When DyIn3O6 (I2_12_12_1, No. 24) is calculated with an optimally tuned hybrid (remark: 4f levels left out), the calculated electronic band gap is 3.73 eV.
We ran r2SCAN on AsPd4Se7 (P2_1, No. 4) and found that its atomic volume is 20.9 Å³ per atom.
When GaHSSi (Pnma, No. 62) is calculated with r2SCAN, the magnetization M is 0.00 μB per atom.
When Hf2N2Te (Immm, No. 71) is calculated with HSE06, the calculated direct band gap is 1.51 eV and the calculated electronic band gap Eg with SOC included is 1.14 eV.